Simulation summary

Within PET-OMAD-S (machine-learned potential), CaLaSe2 in P4/mmm, no. 123 is found to have a lowest Γ-point phonon frequency excluding acoustic modes (imaginary reported as negative) of 69.03 1/cm. TiFeNiAl in F-43m, no. 216 (ε_biax = +4.5% in the (001) plane) was studied in HSEsol (remark: doubtful), where its theoretical E_gap equals 0.00 eV. Ca2Pd2Ag in C2/m, no. 12 was studied in PET-OMAD-S (machine-learned potential), where its highest Γ-point phonon frequency of the simulation cell equals 218.9 1/cm. Within SOGGA, KLu2NbO6 in R3, no. 146 (remark: doubtful) is found to have an electron band mass of 3.33 mₑ.